formula; case; method; remark; result
θ-TaN; diffusion of the Cr(Ta)-V(Ta) complex, path: the lowest for long-range travel within one plane; PBEsol; "a rival form or path lies close; a doubtful electronic state; it may have changed its form; not checked against measurements"; Em at +2% biaxial (001) in-plane strain 2.997 eV
polar orthorhombic Hf0.5Zr0.5O2 (S.G. 29, Pca21), 1.56% O site vacancies, uncompensated; (111)-oriented film at 0% epitaxial strain, biaxial, one Hf16Zr16O63 special quasirandom structure, uniform switching in which polar layers become spacers and vice versa; LDA; "the same calculation in r2SCAN+rVV10 missed its lab check; real films switch at far lower fields"; "intrinsic Ec from the steepest slope of the path (forward) 14.8 MV/cm; Ec,int from the path's maximum slope, backward direction 12.1 MV/cm"